compound & case & theory & remark & result \\
\hline
gaseous ZnMe(SMe) & name: (methanethiolato)(methyl)zinc & ωB97X-D3(BJ) & - & E$_{ZPE}$ 2.038 eV \\
gaseous SiClBr3⁻ & doublet, anion of: tribromochlorosilane & ωB97X-D3(BJ) & - & E$_{ZPE}$ 0.120 eV; lowest normal-mode frequency (harmonic) 62 1/cm; highest harmonic frequency 492 1/cm \\
gaseous NBr⁻ & quartet, in loosely held pieces, anion of: nitrogen monobromide & ωB97X-D3(BJ) & - & E$_{ZPE}$ 0.007 eV; harmonic vibrational wavenumber 114 1/cm \\
gaseous RuCpH(CO)⁻ & doublet, anion of: carbonyl(cyclopentadienyl)hydridoruthenium & ωB97X-D3(BJ) & - & E$_{ZPE}$ 2.672 eV \\
gaseous GaH3(CO)⁺ & doublet, cation of: carbonyltrihydridogallium & ωB97X-D3(BJ) & - & E$_{ZPE}$ 0.675 eV; lowest normal-mode frequency (harmonic) 199 1/cm; highest harmonic frequency 2369 1/cm \\
gaseous SnH3Ph⁺ & doublet, cation of: trihydrido(phenyl)tin & ωB97X-D3(BJ) & - & E$_{ZPE}$ 2.980 eV \\
gaseous Mo(CO)5(PF3)⁺ & doublet, cation of: pentacarbonyl(trifluorophosphine)molybdenum & ωB97X-D3(BJ) & - & E$_{ZPE}$ 1.404 eV \\
gaseous TaH3⁺ & doublet, cation of: tantalum trihydride & ωB97X-D3(BJ) & - & E$_{ZPE}$ 0.500 eV \\
gaseous MnH⁻ & sextet, anion of: manganese monohydride & ωB97X-D3(BJ) & - & E$_{ZPE}$ 0.073 eV; harmonic vibrational wavenumber 1176 1/cm \\
gaseous GaCl(NEt2)⁻ & singlet, anion of: chloro(diethylamido)gallium & ωB97X-D3(BJ) & - & E$_{ZPE}$ 3.781 eV \\
gaseous MoCl4(OEt)⁺ & singlet, cation of: tetrachloro(ethoxo)molybdenum & ωB97X-D3(BJ) & the ion is at best metastable & E$_{ZPE}$ 2.108 eV \\
gaseous Hf(NMe2)(OH) & name: (dimethylamido)(hydroxo)hafnium & ωB97X-D3(BJ) & - & E$_{ZPE}$ 2.572 eV \\
gaseous ZrCl3(OCH2CF3) & name: trichloro(2,2,2-trifluoroethoxo)zirconium & ωB97X-D3(BJ) & - & E$_{ZPE}$ 1.406 eV \\
gaseous SiF3(StBu)⁺ & doublet, cation of: (tert-butanethiolato)trifluorosilane & ωB97X-D3(BJ) & - & E$_{ZPE}$ 3.641 eV \\
gaseous PO2(OH)⁻ & doublet, anion of: hydroxodioxophosphorus & ωB97X-D3(BJ) & - & E$_{ZPE}$ 0.590 eV; lowest normal-mode frequency (harmonic) 293 1/cm; highest harmonic frequency 3854 1/cm \\
gaseous B(vinyl)3 & name: trivinylborane & ωB97X-D3(BJ) & - & E$_{ZPE}$ 3.633 eV \\
gaseous Fe(O2CH)2⁻ & quartet, rearranged, anion of: bis(formato)iron & ωB97X-D3(BJ) & - & E$_{ZPE}$ 1.242 eV \\
gaseous Ga(tBu)2⁻ & singlet, anion of: bis(tert-butyl)gallium & ωB97X-D3(BJ) & - & E$_{ZPE}$ 6.511 eV \\
gaseous SiHMe3 & name: trimethylsilane & ωB97X-D3(BJ) & - & E$_{ZPE}$ 3.253 eV \\
gaseous Ge(OH)(hfac) & name: (hexafluoroacetylacetonato)(hydroxo)germanium & ωB97X-D3(BJ) & - & E$_{ZPE}$ 2.213 eV \\
gaseous SeHPh⁺ & doublet, cation of: hydrido(phenyl)selenium & ωB97X-D3(BJ) & - & E$_{ZPE}$ 2.712 eV \\
gaseous TeCl(NEtMe)⁻ & doublet, anion of: chloro(ethylmethylamido)tellurium & ωB97X-D3(BJ) & - & E$_{ZPE}$ 3.003 eV \\
gaseous GaH2(OSiMe3)⁻ & doublet, anion of: dihydrido(trimethylsiloxo)gallium & ωB97X-D3(BJ) & - & E$_{ZPE}$ 3.458 eV \\
gaseous AlCl2(OPh)⁻ & doublet, anion of: dichloro(phenoxo)aluminium & ωB97X-D3(BJ) & - & E$_{ZPE}$ 2.664 eV \\